Calculated properties

crystal & space group & functional & shear modulus [GPa] & Young's modulus [GPa] \\
\hline
Zn4InAlAs2Se4 & C2 & r2SCAN meta-GGA & 31 & 80 \\
Os3As2S4 & P21/c & r2SCAN meta-GGA & 121 & 294 \\
ZnP$_{2}$I & P2$_{1}$/c & r2SCAN meta-GGA & 13 & 32 \\
antimony tribromide & R$\bar{3}$ & r2SCAN+rVV10 & 4 & 11 \\
Y$_{8}$ZrN$_{11}$ & P4mm & r2SCAN meta-GGA & 61 & 161 \\
Mg$_{4}$TiN$_{4}$ & Cmcm & r2SCAN meta-GGA & 62 & 162 \\
Zn$_{16}$Ge$_{16}$AsN$_{31}$ & P1 & r2SCAN meta-GGA & 100 & 252 \\
Mg$_{4}$TeSe$_{2}$S & Pmm2 & r2SCAN+rVV10 & 17 & 45 \\
CsLi2Zn10Al3 & P-62m & r2SCAN+rVV10 & 17 & 46 \\
BaMgIn & P4/nmm & r2SCAN meta-GGA & 16 & 40 \\
Nb$_{4}$VS$_{4}$ & I4/m & r2SCAN meta-GGA & 62 & 162 \\
Na5Bi6Te12 & P2/m & r2SCAN+rVV10 & 16 & 42 \\